Computed values

Within MACE-MPA-0 (machine-learned potential), HfZr2TiO8 (I-42m) is found to have a lowest optical phonon at the zone centre (negative if imaginary) of 89.11 cm⁻¹.
GeS2 (Ibam, #72) ((001) plane strained biaxially by +1.2%) was studied in HSE06+D3(BJ), where its calculated band gap equals 3.14 eV. When unstrained GeS2 (amorphous) is measured, the optical gap is 3.2 eV (298 K, approximate).